PBEsol run on RbThCuS3 (Cmcm) (remark: without LO-TO splitting) finished: ω_max(Γ) = 339 cm-1
PBE run on B2 ScAl (remark: without LO-TO splitting) finished: ω_max(Γ) = 279 cm-1